## gas-phase reaction Te(NEt2)2 → Te(NHEt)(NEt2) + C2H4
ωB97M-V//PBE0-D3(BJ) results
remark: not checked against measurements
Δ‡H at 298 K (one step): 265.6 kJ/mol
ΔG‡ (298 K, 1 bar), one step: 267 kJ/mol
ΔG‡ (500 K, 1 bar), one step: 268 kJ/mol
ΔG‡ (700 K, 1 bar), one step: 268 kJ/mol

## gas-phase reaction Al(CH3CH(CH3)O)(CH3)2 + SiCl(OSiH3)3 → Al(CH3)2Cl + Si(OSiH3)3(OCH(CH3)2), second reactant: a molecular model of a chloride; surface modeled: silica
ωB97M-V//ωB97X-D3(BJ) results
remark: not checked against measurements
enthalpy of activation at 298 K (singlet pathway, from separated reactants): -37.0 kJ/mol

## gas-phase reaction TiCl3(NHiPr) → TiCl3(NH2) + propene
ωB97M(2)//PBE0-D3(BJ) results
remark: not checked against measurements
Δ‡H at 298 K (one step): 266.3 kJ/mol

## gas-phase reaction SiF3CH3 → CH3F + SiF2
ωB97M-V//PBE0-D3(BJ) results
remark: this method missed its lab check on main-group barriers
one-step enthalpy of activation, 298 K: 500.9 kJ/mol

## gas-phase reaction AlH3(NMe3) + NH3 → AlH2(NH2)(NMe3) + H2
PBE0-D3(BJ) results
remark: not checked against measurements; the barrier from the reactants' complex may be much higher
HTS − ΣH(separated reactants) at 298 K, one step: 59.5 kJ/mol
ΔS^‡ of the elementary step at 298 K and 1 bar, vs. separated reactants: -143 J/(mol K)

## gas-phase reaction Al(vinyl)3 → AlH(vinyl)2 + C2H2
ωB97M(2)//PBE0-D3(BJ) results
remark: not checked against measurements
Δ‡H at 298 K (one step): 201.7 kJ/mol

## protolytic elimination of HCl from MoCl4 + CH3OH to form Mo(CH3O)Cl3 in the gas phase
PW6B95-D3(BJ)//ωB97X-D3(BJ) results
remark: the same calculation in ωB97M-V missed its lab check on activation energies; the saddle lies below the separated products
H(TS) − H(separated reactants) at 298 K on the triplet (S = 1) surface: 4.1 kJ/mol

## gas-phase reaction Ti(NMe2)3(NEt2) → Ti(NHEt)(NMe2)3 + C2H4
r2SCAN-D4//PBE0-D3(BJ) results
remark: not checked against measurements
Δ‡H at 298 K (one step): 254.3 kJ/mol

## gas-phase addition pathway from VOCl3 + CH3OH to V(CH3O)(OH)Cl3
CCSD(T)//ωB97X-D3(BJ) results
remark: not checked against measurements; its basis overbinds saddles with such heavy atoms, so the barrier is probably too low
enthalpy of activation at 298 K (singlet pathway, from separated reactants): 129.5 kJ/mol

## the gas-phase reaction TiCl3(OMe) → TiHCl3 + HCHO
ωB97M(2)//PBE0-D3(BJ) results
remark: not checked against measurements; the saddle lies below the separated products
Δ‡H at 298 K (one step): 266.7 kJ/mol

## the gas-phase reaction Te(OiPr)2 + H2O → Te(OH)(OiPr) + iPrOH
PBE0-D3(BJ) results
remark: not checked against measurements; the barrier from the reactants' complex may be much higher
HTS − ΣH(separated reactants) at 298 K, one step: 51.8 kJ/mol
ΔS^‡ of the elementary step at 298 K and 1 bar, vs. separated reactants: -157 J/(mol K)

## gas-phase reaction AsH2(OtBu) → AsH + tBuOH
ωB97M-V//PBE0-D3(BJ) results
remark: not checked against measurements; the products need a change of spin
Δ‡H at 298 K (one step): 205.1 kJ/mol
ΔG‡ (298 K, 1 bar), one step: 205 kJ/mol
ΔG‡ (500 K, 1 bar), one step: 205 kJ/mol
ΔG‡ (700 K, 1 bar), one step: 205 kJ/mol

## gas-phase reaction CoBr2 + H2 → CoHBr + HBr
CCSD(T)//PBE0-D3(BJ) results
remark: not checked against measurements; the saddle lies below the separated products; the program warned about an electronic state; oxidative addition wasn't searched
HTS − ΣH(separated reactants) at 298 K, one step: 140.1 kJ/mol

## gas-phase reaction Ga(NMe2)3 + H2O → Ga(NMe2)2(OH) + HNMe2
r2SCAN-D4//PBE0-D3(BJ) results
remark: not checked against measurements; the saddle lies below the separated products; the reactants first form a complex; the barrier from the reactants' complex may be much higher
HTS − ΣH(separated reactants) at 298 K, one step: -31.0 kJ/mol

## the gas-phase reaction Co(MeCp)(chd) + NH3 → Co(NH2)(chd) + MeCpH, chd: 1,3-cyclohexadiene
r2SCAN-D4//PBE0-D3(BJ) results
remark: not checked against measurements; the saddle lies below the separated products; the products need a change of spin; the barrier from the reactants' complex may be much higher
HTS − ΣH(separated reactants) at 298 K, one step: 175.9 kJ/mol

## gas-phase abstraction Ni(acac)2 + CH3 → Ni(CH3C(O)CHC(CH2)O)(acac) + CH4, acac: acetylacetonate
PW6B95-D3(BJ)//ωB97X-D3(BJ) results
remark: the same calculation in ωB97M-V missed its lab check on activation energies; a ground state's spin is unsure
activation enthalpy ΔH‡ at 298 K (quartet pathway, relative to isolated reactants): 28.2 kJ/mol